Crystal, Space group, System, Functional, Remark, Result
ordered In₀.₅Ga₀.₅Te, "R3̄m, #166", "lead-on-indium substitution, on 1 of 13 sublattice sites", r2SCAN, -, length of lattice vector a 4.300 angstrom; length of lattice vector c 20.93 angstrom; average distance from the impurity site to the 6 nearest atoms 3.167 angstrom; volumetric strain based on volume per atom 0.677 %
GeCSi₁₀, "P1, #1", "neutral silicon vacancy (site 3 of 10), 36-atom supercell, referenced to the pure elements", AM05, doubtful: it includes the strain energy of another functional's geometry, ΔEf 2.79 eV
lithium chromium oxide, "C2/m, #12", "fluorine-on-oxygen substitution, on 1 of 16 sublattice sites", r2SCAN, -, total spin magnetic moment of the cell 1 μ_B; highest spin moment of any atom 2.645 μ_B
TiSeTe, "P3m1, #156", "two-dimensional (2D) nanosheet, 5-layer slab", PBE+D3(BJ), -, avg. NN distance rNN 2.608 angstrom; thickness between the outermost atoms 28.28 angstrom; mean interlayer d-spacing 6.241 angstrom